Calculated properties

Calculations on the gas-phase dissociation Hf(NMe2)3(O2CH)⁻ → Hf(NMe2)3 + O2CH⁻ with ωB97M-V//ωB97X-D3(BJ) (remark: not checked against measurements; the ion is at best metastable) yield a dissociation energy at 0 K of 2.41 eV. Calculations on a Ga atom (bonded to 5 O; 3.89 Å from the defect) at an O vacancy with one H 5.5 Å away (charge +1; as H on metal; the missing O was bonded to 1 In and 2 Ga; the metals nearest to the vacant site are Ga at 1.8 Å, Ga at 2.1 Å, In at 2.3 Å, Ga at 2.8 Å and Ga at 3.3 Å) in amorphous phase of In-Ga-Zn-O with 2:3:1 cation stoichiometry with DFT-r2SCAN (remark: not checked against measurements; a learned potential made the glass; without the cell's charged background, about 0.2 eV higher per unit of positive charge; with the core hole its sign may differ) yield an initial-state Ga 1s core-level binding energy shift relative to the Ga average in the defect-free film of -0.07 eV and an initial-state Ga 1s core-level shift (CLS) from the same atom's binding energy in the pristine structure of 0.17 eV.